Computed values

With PBE+D3(BJ), we obtain for HfCl3 (hafnium trichloride) in P-31m, #162 a density of states at the Fermi level of 0.742 states/eV per atom.
With LDA, we obtain for VN (vanadium nitride) in P63/mmc, #194 (at 9 GPa) a density of states at the Fermi level of 0.485 states/eV per atom.
With PBEsol, we obtain for HfSiCSn in P3m1, #156 (lattice fixed to that of GeSiCSn) a density of states at the Fermi level of 0.652 states/eV per atom.
With optB88-vdW, we obtain for TiGe in P63/mmc, #194 a density of states at the Fermi level of 0.266 states/eV per atom and a mean Fermi velocity of 3.197 10⁵ m/s.